Simulation summary

crystal; space group; theory; arithmetic mean of the Voigt and Reuss shear moduli [GPa]; Hill-averaged Young's modulus [GPa]; C11 [GPa]; C12 [GPa]; C13 [GPa]; C33 [GPa]
CaSc4Zn5; P4/mmm; PET-OMat-S (machine-learned potential); 36.34; 91.34; 89.14; 49.30; 48.30; 93.13